First-principles data

When monoclinic LaAs<sub>2</sub> (010) [P2<sub>1</sub>/c] (10.2 Å film) is calculated with r²SCAN, the average nearest-neighbor distance is 2.653 Å, the slab thickness d between the centres of the outermost atoms is 8.520 Å and the min. internuclear distance is 2.432 Å.
We ran r²SCAN on tetragonal SnGaIr<sub>2</sub>Ba (100) [P4/nmm] (4.4 Å film) and found that its average nearest-neighbor distance is 2.597 Å, its slab thickness d between the centres of the outermost atoms is 2.900 Å and its min. internuclear distance is 2.389 Å.